Simulation summary

Task: estimate the ωB97M-V//ωB97X-D3(BJ) result for the gas-phase dissociation GeH2(OMe)⁻ → GeH(OMe) + H⁻ (remark: not checked against measurements).
Answer: dissociation energy D_0 2.79 eV

Q: What does ωB97M-V//ωB97X-D3(BJ) give for the gas-phase dissociation SH(OEt)⁻ → SH + OEt⁻ (remark: not checked against measurements)?
A: The dissociation energy D_0 is 1.21 eV.

Task: estimate the ωB97M-V//ωB97X-D3(BJ) result for the gas-phase dissociation S(OH)(OiPr)⁻ (rearranged) → S(OH)⁻ + OiPr (remark: not checked against measurements).
Answer: dissociation energy D_0 2.41 eV

Task: estimate the ωB97M-V//ωB97X-D3(BJ) result for GaH(NH3)⁺ → GaH⁺ + NH3 (gas phase) (remark: not checked against measurements).
Answer: dissociation energy D_0 1.80 eV

Task: estimate the ωB97M-V//ωB97X-D3(BJ) result for the gas-phase dissociation SbH2(OEt)⁺ → SbH(OEt)⁺ + H (remark: not checked against measurements).
Answer: dissociation energy D_0 1.46 eV

Q: What does ωB97M-V//ωB97X-D3(BJ) give for the gas-phase dissociation GaMe2(OPh)⁻ → GaMe2⁻ + OPh (remark: not checked against measurements)?
A: The dissociation energy D_0 is 2.89 eV.

Q: What does ωB97M-V//ωB97X-D3(BJ) give for the gas-phase dissociation Se(OMe)⁻ → Se⁻ + OCH3 (remark: not checked against measurements)?
A: The dissociation energy D_0 is 2.16 eV.

Task: estimate the ωB97M-V//ωB97X-D3(BJ) result for the gas-phase dissociation LaCl2(NMe2)⁺ → LaCl(NMe2) + Cl⁺ (remark: not checked against measurements).
Answer: dissociation energy D_0 10.84 eV